Calculated properties

Task: estimate the HISS result for an O vacancy close to the o-HfO2(100)/a-SiO2 heterointerface (orthorhombic HfO2, 1.8 Å from interface 1, Hf CN = 3) (remark: one site in one model; a metastable level in HSE06; the same calculation in HSE06 missed its lab check).
Answer: thermodynamic transition level (+1/0) with respect to the valence band maximum of orthorhombic HfO2 4.64 eV, thermodynamic transition level (0/-1) with respect to the valence band maximum of orthorhombic HfO2 6.03 eV and thermodynamic transition level (-1/-2) with respect to the valence band maximum of orthorhombic HfO2 5.52 eV